First-principles data

| Compound | Case | Method | Remark | C_Q(¹⁷O) [MHz] | η (EFG) |
|---|---|---|---|---|---|
| low-density a-InGaZnO4 (ρ = 5.53 g/cm³) | O atom (bonded to 2 In and 1 Ga; 3.55 Å from the defect) at an O vacancy holding one H (charge +1; as H on metal; the missing O was bonded to 4 In; nearest metals In at 2.2 Å, In at 2.3 Å, In at 2.5 Å, In at 2.5 Å and Ga at 3.5 Å) | DFT (r2SCAN) | such values missed their lab check; a learned potential made the glass | 5.41 | 0.09 |